Within BLYP, ZnSe (space group P63/mmc) is found to have a density of states within about 0.2 eV of the Fermi energy of 0.218 states/eV per atom and an average electron speed at the Fermi level of 2.955 10⁵ m/s. Within r2SCAN+D3(BJ), Bi2 Cl8 Hg3 S2 (space group #12) is found to have a minimum first-shell distance around Bi of 2.602 Å and a maximum first-shell bond length around bismuth of 3.084 Å. Within PET-OMat-S (machine-learned potential), HfZrCoP (space group P21/m) (-1.5% uniaxial strain along [100]) is found to have an E_strained − E_unstrained of 2.202 meV per atom and a uniaxial stress (tension positive) of -2.852 GPa. Within SevenNet-0 (machine-learned potential), titanium orthosilicate (space group #5) is found to have a ΔE_f of -3.0 eV atom⁻¹. Cl3 Co1 Na1 (space group #63) was studied in DFT (PBEsol), where its lattice constant a equals 3.556 Å, its lattice constant b equals 12.03 Å, its c-axis lattice parameter equals 8.942 Å, its density equals 3.269 g/cm^3, its mean nearest-neighbor separation equals 2.477 Å and its minimum first-shell distance around Na equals 2.786 Å. cubic perovskite strontium hafnium sulfide was studied in DFT (PBEsol), where its density equals 5.040 g/cm^3, its mean nearest-neighbor separation equals 2.666 Å, its lattice constant a equals 4.924 Å and its mean bond length between the S site and its 2 nearest neighbours equals 2.462 Å. LiGaS2 (space group Cm) was studied in DFT-LDA (remark: doubtful: it includes the strain energy of another functional's geometry), where its energy relative to the ordered Pmn21 structure equals 27.96 meV per atom. Within HSEsol, Cl2 Li5 N1 (space group #166) (P = 12 GPa) is found to have a computed VBM–CBM gap of 2.8 eV. Ge2TaSbTe5 (space group P3m1) was studied in HSEsol, where its computed VBM–CBM gap equals 0.0 eV. C1 N1 Nb1 Ta1 (space group #6) was studied in DFT (PBE), where its density of states within about 0.2 eV of the Fermi energy equals 0.576 states/eV per atom. C1 In1 V2 (space group #194) (uniaxial [1-100] strain of +1.5%) was studied in MACE-MPA-0 (machine-learned potential), where its E_strained − E_unstrained equals 2.031 meV per atom and its uniaxial stress (tension positive) equals 3.216 GPa. Within MACE-MPA-0 (machine-learned potential), calcium iron hydride (space group #225) is found to have an average volume per atom of 9 Å³/atom.